First-principles data

At the HSE level, Sn on Ga's site next to interstitial F in wurtzite GaN (P63mc) (charge +1, spin 1/2, about C1 symmetry, nucleus: F with 1 Ga at 1.90 Å, 1 N at 2.16 Å and 1 Sn at 2.23 Å, part of the defect, 2.16 Å from the atom with the most spin) (remark: in a test radical the isotropic part was over 25% off the all-electron value) shows a ¹⁹F hyperfine A-tensor eigenvalue with the smallest absolute value of 207 MHz, a ¹⁹F principal hyperfine coupling constant (intermediate in magnitude) of 209 MHz, a ¹⁹F hyperfine A-tensor eigenvalue with the largest absolute value of 559 MHz and a core contribution to the ¹⁹F Fermi-contact hyperfine coupling of -75.1 MHz.

At the HSE level, F_O-P_Si in sinoite (disilicon dinitride oxide) (charge +1, spin 1/2, about C1 symmetry, nucleus: F with 1 Si at 1.60 Å, part of the defect, 2.86 Å from the atom with the most spin) (remark: in a test radical the isotropic part was over 25% off the all-electron value) shows a ¹⁹F hyperfine A-tensor eigenvalue with the smallest absolute value of 2.20 MHz, a ¹⁹F principal hyperfine coupling constant (intermediate in magnitude) of 2.24 MHz, a ¹⁹F hyperfine A-tensor eigenvalue with the largest absolute value of 5.68 MHz and a core contribution to the ¹⁹F Fermi-contact hyperfine coupling of 0.38 MHz.